Computed values

Calculations on Ir3WO8 (space group Immm, #71) with r2SCAN yield an enthalpy of formation of -1.26 eV per atom.
With r2SCAN, we obtain for Mn4Co4Ni (space group P-3m1, #164) a largest atomic magnetic moment of 3.60 μ_B, a μ0M of 2.37 T and an absolute spin polarisation at the Fermi level of 51 %.
With r2SCAN, we obtain for TiSi2-type titanium digermanide a magnetization M of 0.00 μB/atom.
With r2SCAN+rVV10, we obtain for Si2Sb3 (space group C2/m, #12) a volume of 29.8 Å^3/atom.
Calculations on Ag2Al2Te3S (space group C2, #5) with r2SCAN+rVV10 yield a crystallographic density Dx of 5.14 g/cm3, an E_compound − E_competing phases of 37 meV/atom and a cohesive energy Ec of 3.55 eV per atom.
With PBEsol, we obtain for Y4InN5 (space group I4/m, #87) a volume of 14.0 Å^3/atom.
Calculations on NbVS3 (space group P-3c1, #165) with r2SCAN+rVV10 yield a calculated lowest direct bandgap of 0.31 eV.
With r2SCAN+rVV10, we obtain for samarium tantalum oxynitride perovskite a compression modulus of 242 GPa.
With r2SCAN, we obtain for SrLa3SbSe4 (space group Pnma, #62) a volume of 31.4 Å^3/atom.
Calculations on LaYIn4 (space group P6/mmm, #191) with r2SCAN yield an enthalpy of formation of -0.60 eV per atom.
With r2SCAN+rVV10, we obtain for Ba2Sb2Te3 (space group R-3m, #166) an enthalpy of formation of -1.11 eV per atom.
With r2SCAN, we obtain for Ti3N2 (space group Cmc21) (no spin) an enthalpy of formation of -1.67 eV per atom.